Simulation summary

Task: estimate the RPBE//r²SCAN+rVV10 result for MoOCl4 adsorbed on Ru(0001)-(1×1)-H with H in fcc sites (cell footprint 1.01 nm²) (remark: not checked against measurements; crowded by its periodic images; the adsorbed molecule is an ion).
Answer: molecular adsorption energy (negative if bound) 0.27 eV

Q: What does HSE06-D3(BJ)//r²SCAN+rVV10 give for tricarbonyl(trimethylenemethane)ruthenium adsorbed on a full inhibitor layer of (tert-butyl)(dimethylamino)dimethylsilane (bound by SiMe2(tBu)(NMe2) + H* → SiC6H15* + C2H7N; 0.7 per nm²) on model SiOCH: methylated a-SiO2, 2.8 Si-CH3 nm⁻², 1.4 OH nm⁻² (cell footprint 1.45 nm²) (remark: not checked against measurements; one patch of a glass that a learned potential made; the slab may have a lower form)?
A: The molecular adsorption energy (negative if bound) is -0.64 eV.

Task: estimate the r²SCAN+rVV10 result for tricarbonyl(trimethylenemethane)ruthenium adsorbed on a full inhibitor layer of methanesulfonic acid (bound by MeSO3H → CH3SO3* + ½ H2; 5.6 per nm²) on TiN(100) (clean surface) (cell footprint 1.78 nm²) (remark: not checked against measurements; its electronic state is in doubt).
Answer: molecular adsorption energy (negative if bound) -0.40 eV

Task: estimate the optB88-vdW//r²SCAN+rVV10 result for Mo(CO)6 adsorbed on (110) face of silicon in which every outermost atom carries one hydrogen atom (cell footprint 1.25 nm²) (remark: not checked against measurements).
Answer: molecular adsorption energy (negative if bound) -0.45 eV

Task: estimate the rev-vdW-DF2//r²SCAN+rVV10 result for bis(cyclopentadienyl)cobalt adsorbed on a full inhibitor layer of butanethiol (bound by BuSH → C4H9S* + ½ H2; 6.1 per nm²) on clean Co(0001) (cell footprint 1.47 nm²) (remark: not checked against measurements; its electronic state is in doubt).
Answer: molecular adsorption energy (negative if bound) -0.31 eV

Q: What does optB88-vdW//r²SCAN+rVV10 give for Hf(NO3)4 adsorbed on a full inhibitor layer of aniline (bound by aniline + OH* → C6H6N* + H2O; 4.2 per nm²), less one molecule per cell, on amorphous HfO2 with 6.7 OH per nm² (1.19 nm² cell) (remark: not checked against measurements; one patch of a glass that a learned potential made)?
A: The molecular adsorption energy (negative if bound) is -0.99 eV.

Q: What does HSE06-D3(BJ)//r²SCAN+rVV10 give for MoO2Cl2 adsorbed on a full inhibitor layer of trimethoxy(phenyl)silane (bound by SiPh(OMe)3 + H* → SiC8H11O2* + CH4O; 1.8 per nm²), less one molecule per cell, on amorphous Al2O3 with 7.2 OH per 100 Å² of surface (cell footprint 1.11 nm²) (remark: not checked against measurements; includes a rearrangement of the surface; one patch of a glass that a learned potential made; the slab has a lower form)?
A: The molecular adsorption energy (negative if bound) is -1.57 eV.

Task: estimate the rev-vdW-DF2//r²SCAN+rVV10 result for HfCl4 adsorbed on a full inhibitor layer of butylsilane (bound by SiH3(nBu) → SiC4H11* + ½ H2; 6.1 per nm²) on clean Cu(111) (cell footprint 1.48 nm²) (remark: not checked against measurements).
Answer: molecular adsorption energy (negative if bound) -0.30 eV